First-principles data

LDA run on InAl3As2P2 [Pmm2] finished: mixing energy relative to InAl₃As₄ and InAl₃P₄ in the Pmm2 structure = 6.884 meV per atom